Computed values

Task: estimate the RPBE on r2SCAN+rVV10 geometries result for a shorted capacitor of polar (Pca21) Hf0.5Zr0.5O2 (001) between Co-ended CoSi2(001) electrodes (8 cation planes thick, ordered alloy, fluorite-type CoSi2 strained to fit the film, abrupt single-domain model, polarization counted from cubic fluorite) (remark: the same calculation in r2SCAN+rVV10 missed its lab check; the electrode is strained by up to 5.1%; includes any change in the interface's bonding).
Answer: Φ_n(P away from electrode) − Φ_n(P toward electrode) -1.50 eV

Task: estimate the detailed balance with unit sticking on r2SCAN+rVV10//rev-vdW-DF2 result for Al(iPr-amd)(CH3)2 adsorbed on Co(0001) (iPr-amd: N,N'-diisopropylacetamidinate) (remark: the same calculation in rev-vdW-DF2 missed its lab check on binding energies; some starts fell apart, so it may be short-lived).
Answer: log10 of the rate constant for desorption in s⁻¹ at 200 °C 5.0, log10 of the rate constant for desorption in s⁻¹ at 300 °C 7.4 and log10 of the rate constant for desorption in s⁻¹ at 400 °C 9.0

Q: What does PBEsol ΔSCF on r2SCAN+rVV10 geometries give for a surface Hf atom (bonded to 6 O, and to F of the adsorbate; 1.0 Å below the adsorbate-free surface's top heavy atom) beside reacted ClF3 (split into ClF2 (on Hf and O) and F (on Hf)) on (001)-oriented monoclinic HfO2 after surface hydroxylation (7.6 × 10¹⁴ OH/cm² in bridging sites) (coverage 0.95 per nm²) (remark: its lab check passed, but had no case like this; its calibration, in a metal, may not carry over; other products may be lower; less sure for a transition metal in a compound)?
A: The Hf 4f7/2 BE (vs. E_vac of the adsorbate-free surface, one-point calibration to experiment) is 20.87 eV.

Task: estimate the rev-vdW-DF2 result for N_i below the Mo/Si-terminated tetragonal MoSi2(110) surface (subsurface interstitial) (the most weakly bound atom of an adsorbed layer of 9.3 N atoms/nm² (5 per cell), with the others left on the surface, most stable site 2.15 to 4.3 Å deep) (remark: the layer reconstructs the surface, and other reconstructions may be lower).
Answer: max. host atom displacement (combined effect of all N in the cell) 1.48 Å and lattice distortion energy of the host per cell, induced by all N atoms together 3.49 eV

Q: What does HSE06 give for the silicon–germanium complex (Si_N–Ge_Si) in β-Si3N4 (space group P63/m, #176) (charge +2, spin 1/2, on the N site with 3 Si at a mean 1.74 Å, about Cs symmetry, nucleus: N with 3 Si at 1.72 to 1.79 Å, 2.5 Å from the atom with the most spin, mean of 2 alike)?
A: The a_iso(¹⁴N) is 10.1 MHz, the ¹⁴N anisotropic hyperfine constant b (A∥ = a + 2b) is 1.84 MHz, the C_Q(¹⁴N) is -1.28 MHz, the asymmetry parameter η is 0.54, the local spin population from Voronoi analysis is 0.038 electrons and the s-orbital spin population in the atom's PAW sphere is 0.004 electrons.

Q: What does r2SCAN give for a Zn atom (bonded to 4 O; 3.90 Å from the defect) at interstitial H (charge +1; as a hydroxyl; nearest metals Ga at 2.5 Å, In at 2.5 Å, Ga at 2.8 Å, Zn at 2.9 Å and In at 2.9 Å) in amorphous oxide with a metal composition of In:Ga:Zn = 2:1:3 (remark: not checked against measurements; a learned potential made the glass; without the cell's charged background, about 0.2 eV higher per unit of positive charge; with the core hole its sign may differ)?
A: The Zn 1s binding energy shift in the initial-state approximation, relative to the Zn mean in the pristine film is 0.26 eV and the initial-state Zn 1s core-level shift (CLS) from the same atom's binding energy in the pristine structure is 0.10 eV.

Q: What does r2SCAN molecular dynamics give for a recoil event initiated on the oxygen sublattice of ZnGaInO4 (layered, Ga/Zn-ordered structure, axes b < a < c, bonded to 1 Ga and 3 In, 182-atom cell at 0 K, kicked about 3° off [010], 43° from pointing at a bonded neighbour, on a line that passes 0.2 Å from the O atom 3.3 Å ahead, one trajectory after a recoil of 15.7 eV)?
A: The final PKA displacement is 3.7 Å.

Q: What does r2SCAN+rVV10 give for the band of the Zn-O stretch of OH bonded to Zn (mixed with the Zn-O stretch of O bonded to Si and Zn; one mode per cell) at the reacting site before the step Zn-O-H* + HfCl4 → Zn-O-HfCl3* + HCl (earlier: ZnMe2 binds at O-H and loses Me as CH4, then H2O replaces the grafted group's Me with OH, releasing CH4) on Q³ α-cristobalite SiO2(101) surface (4.9 SiOH nm⁻²) (1.6 nm² cell) (remark: such values missed their lab check in r2SCAN+rVV10; less sure, as it couples to atoms that were held)?
A: The harmonic vibrational frequency is 671 cm^-1 and the harmonic frequency ω of the deuterated analog (D for H) is 658 cm^-1.

Q: What does harmonic transition-state theory on rev-vdW-DF2 give for the reaction Ru(CH2CHCHCH2)(PhEt)* + O* → Ru(PhEt)* + CH2CHCHCH2O* on Ru(0001) precovered with 7.5 O per nm² (1.59 nm² cell, PhEt: ethylbenzene) (remark: this method missed its lab check on clean surfaces' barriers; an adsorbate's ring lies on the surface, and has nearly left its metal; an adsorbed state may be short-lived; the barrier may be far too high, as the path may not begin at the reactant's lowest pose; only an estimate, as no saddle converged; may be too fast, as any rise to the separated fragments isn't counted)?
A: The log10 of the forward rate constant in site⁻¹ s⁻¹ at 200 °C and unit coverages is -8.3, the log10 of the forward rate constant in site⁻¹ s⁻¹ at 300 °C and unit coverages is -4.4 and the log10 of the forward rate constant in site⁻¹ s⁻¹ at 400 °C and unit coverages is -1.7.

Q: What does r2SCAN+rVV10 give for F-for-NH2 exchanged GaN(10-10) at 2.0 per nm², with one NH2 on each top Ga and one H on each top N before the exchange (0.99 nm² cell)?
A: The ΔV_vac relative to the unmodified surface, referenced to the bulk-like potential in the slab interior is 0.63 eV.

Task: estimate the PBE0-D3(BJ)//ωB97X-D3(BJ) result for the gas-phase dissociative ionization e⁻ + P(NH2)(OtBu)2 → P(NH2)(OtBu)⁺ + OtBu + 2 e⁻ (remark: not checked against measurements).
Answer: thermodynamic threshold (T = 0 K) 9.60 eV

Task: estimate the r2SCAN+rVV10 result for the reaction Mg-O + H2 → Mg-H + H-O of one molecule with one Mg-O bond in a-MgSiO3 (at one 2.03 Å bond picked as typical, with the attacked Mg bonded to 5 O, and the leaving O to 1 Si and 2 Mg at angles of 121° and 124° to the bond, in the product) (remark: a learned potential made the glass; other bonds change too).
Answer: d(Mg–O) between the attacked and leaving atoms 2.70 Å, Mg–H distance (attacked atom to the molecule's attacking atom) 1.84 Å, H(attacking)–H(transferred) distance 2.34 Å and O···H distance (leaving atom to transferred atom) 1.03 Å

Task: estimate the binary-encounter-Bethe (BEB) theory on Hartree-Fock orbitals with an ωB97M-V threshold result for gaseous Fe(C2Me2)(CO)4 (name: (2-butyne)tetracarbonyliron) (remark: not checked against measurements; its ionization threshold is unsure).
Answer: maximum total electron-impact ionization cross section 22.0 Å² and electron ionization (EI) cross-section peak energy 92 eV

Task: estimate the RPBE//rev-vdW-DF2 result for the fragmentation of adsorbed Al(CH2CHCH2)Cl into AlCl and CH2CHCH2 adspecies on Al-terminated Ni2Al3(10-11).
Answer: E_TS − E_IS, with the adsorbed reactant as initial state 0.58 eV

Task: estimate the RPBE on rescaled r2SCAN geometries result for interstitial Cl in Ti5Si3 (space group P63/mcm) (under 1 bar of Cl2, if no compound forms) (remark: not checked against measurements; beyond the dilute limit, so only a formal value).
Answer: log₁₀ c_eq (dissolved Cl atoms per host atom, T = 100 °C) 7.9, log₁₀ c_eq (dissolved Cl atoms per host atom, T = 400 °C) 1.9 and log₁₀ c_eq (dissolved Cl atoms per host atom, T = 800 °C) -0.9

Q: What does HSE06 give for interstitial O in MgO (space group Fm-3m) (net spin 1 μB at charge +1 and 0 μB at charge 0) (remark: such values missed their lab check)?
A: The accepting-mode phonon energy ħΩ for charge state +1, along the +1/0 configuration coordinate is 47 meV, the Franck–Condon shift d_FC in charge state 0, from the geometry of charge state +1 is 1.44 eV, the Huang–Rhys S of the final charge state 0 after a vertical transition at the geometry of charge state +1 is 20, the accepting-mode phonon energy ħΩ for charge state 0, along the +1/0 configuration coordinate is 68 meV and the emission FWHM at 0 K for electron capture in charge state +1 is 0.73 eV.

Task: estimate the ωB97M-V/SMD//B3LYP-D4 with 12 explicit outer waters result for the proton dissociation step [La(H3SiO4)(H2O)7]^2+ <=> [La(H3SiO4)(OH)(H2O)6]^+ + H^+ in water (ligand, in any protonation state: silicate) (remark: this method missed its lab check; the method's mean absolute error on like measurements is 1.6 log units).
Answer: pKa (25 °C) 9.1 and standard Gibbs free energy of reaction at 25 °C 51.8 kJ mol⁻¹

Task: estimate the HISS result for interstitial H in the GeO2/Ge(001) interface region (5.0 Å into the amorphous GeO2 from interface 1, bonded to 1 O at charge +1, bonded to 1 O at charge -1) (remark: one site in one model; includes a wider rearrangement of the stack; the H stays a proton, with its electrons on the stack's own atoms; not converged with the cell's size; its depth differs with its charge; the same calculation in HSE06 missed its lab check).
Answer: effective correlation energy U_eff at charge state 0 0.12 eV

Q: What does HSE06 give for the fluorine–carbon complex (F_O–C_Al) in α-Al2O3 (charge +1, spin 1/2, about C1 symmetry, nucleus: F with 3 Al at 1.85 to 2.11 Å, part of the defect, 2.97 Å from the atom with the most spin)?
A: The local spin population from Voronoi analysis is 0.001 electrons.

Q: What does r2SCAN+rVV10 give for ZrO2 (orthorhombic, Pca21, polar) with 1.56% of the anions replaced by N and 1.56% by H (stress-free, Zr32O62NH cell, uniform polarization reversal through the tetragonal structure)?
A: The mean anion displacement relative to the cations is 0.566 Å and the average effective charge carried by an anion during switching is -1.95 e.

Task: estimate the r2SCAN+rVV10 on rescaled PBEsol geometries result for the solute Ge on the (111) surface of Cu (space group Fm-3m) (unreconstructed, with the A step (close-packed, with a square microfacet), on the vicinal (557) surface with terraces 12.4 Å wide, one Ge per 7.6 Å of step, relative to Ge in place of a top-layer Cu atom in the terrace's middle) (remark: not checked against measurements; sensitive to the k-mesh).
Answer: E_site (solute replacing Cu at the step edge) -0.14 eV, site energy E_site of an impurity substituting for an outermost-layer Cu atom at the bottom of the step 0.29 eV, site energy of the solute adsorbed at the step, with a bulk reservoir for the extra copper atom 0.13 eV and site energy as a terrace adatom (extra Cu atom referenced to the bulk) 1.00 eV

Q: What does HSE06+D3(BJ)//r2SCAN+rVV10 give for a 4-atom Rh cluster on bare monoclinic WO3(001) (lowest form found, unreacted with the surface) (remark: the same calculation in r2SCAN+rVV10 missed its lab check; the program warned about an electronic state)?
A: The binding energy per atom relative to isolated adatoms (positive = bound) is 0.11 eV, the E_bind per atom, free-atom reference (positive = stable) is 2.87 eV and the splitting energy into 2-atom + 2-atom adsorbed clusters is 1.30 eV.

Q: What does r2SCAN + T-matrix and Boltzmann transport give for potassium on the silicon site (K_Si) in 4H-SiC (space group P63mc, #186) (4H polytype, quasi-cubic (k) Si site, charge +1, 2 unpaired electrons, no free-carrier scattering, 1e20 defects/cm³, averaged over directions) (remark: this method missed its lab check on dopants that give free carriers; the defect's scattering is probably a little low; leaves out scattering by the defect's spin or reorientation)?
A: The decrease in the lattice contribution to the thermal conductivity at 300 K is 62 % and the defect-induced thermal resistivity at 300 K is 3.8 m K/kW.

Task: estimate the PBEsol (partly with r2SCAN force constants) + T-matrix result for a vacancy on the O sublattice of beta-Ga2O3 (space group C2/m, #12) (threefold (two tetrahedral Ga neighbors) O site, neutral) (remark: not checked against measurements; a lower structure may have been missed; this charge state may not be the stable one).
Answer: lowest frequency of resonant phonon scattering, identified from phase shifts, sharp or broad 3.2 THz